Computed values

H at an interstitial site in c-BAs was studied in r2SCAN+rVV10, against HSE06's band edges, where its E$_{C}$ − E$_{D}$ equals 1.20 eV, its acceptor level position above E$_{v}$ equals 1.04 eV, its ionization energy of the deepest defect level, measured from the nearer band edge equals 0.79 eV and its formation energy of interstitial H⁺ with the Fermi level at the valence band maximum equals 2.44 eV.